Formula & Case & Method & Remark & +2/+1 trap level above the valence band edge of 4H-SiC [eV] \\
\hline
C dangling bond (backed by three Si, a C adatom over a second-layer C) with added Cl near the interface of SiO2 on the polar faces of 4H-SiC & 0.4 Å deep in amorphous SiO2 measured from interface 1, SiO2 on the (0001) Si face of 4H-SiC & r²SCAN & one site in one model; a metastable level in HSE06; a lower structure may be missing; the passivant also bonds to other atoms; the defect moves or rebonds away from this site; a nearby site is lower; a lower state of another sort isn't counted; the same calculation in HSE06 missed its lab check & 1.30 \\